DFT results

## lead arsenide Pb₃As₄ (P4̄3m)
TPSS results
remark: doubtful: it includes the strain energy of another functional's geometry
formation enthalpy: 0.25 eV/atom

## CaPd₂Zn₂ intermetallic (I4/mmm)
r2SCAN+SOC results
formation enthalpy: -0.56 eV/atom

## La₄Zr₄Bi₃Pb intermetallic (I4mm)
DFT (PBEsol) results
formation enthalpy: -0.58 eV/atom

## Ca₂MgTeS₂ (C2/c)
HSE06 hybrid DFT results
formation enthalpy: -1.82 eV/atom

## SbAsP2 (Cm)
r2SCAN+D4 results
formation enthalpy: 0.11 eV/atom

## ordered MoS₀.₇₅Se₀.₅Te₀.₇₅ (P3m1)
r2SCAN+rVV10 results
formation enthalpy: -0.64 eV/atom

## Cs₂Rb₄OTe₂ (C2/m)
SevenNet-l3i5 (machine-learned potential) results
formation enthalpy: -1.02 eV/atom

## magnesium copper carbide Mg₂Cu₆C (Fm3̄m)
PET-MAD-S 1.6 (machine-learned potential) results
formation enthalpy: 0.13 eV/atom

## LaRu2GeAs (I4mm)
vdW-DF3-opt1 results
formation enthalpy: -0.73 eV/atom

## Cu₂HgCl₂Br₂ (C2)
PET-OMAD-S+D3(BJ) (machine-learned potential) results
formation enthalpy: -0.49 eV/atom

## rubidium yttrium thallium sulfide RbY₂TlS₄ (P6̄m2)
r2SCAN meta-GGA results
formation enthalpy: -1.97 eV/atom

## Pt₄AuCu intermetallic (P4/mmm)
vdW-DF results
remark: doubtful: it includes the strain energy of another functional's geometry
formation enthalpy: 0.04 eV/atom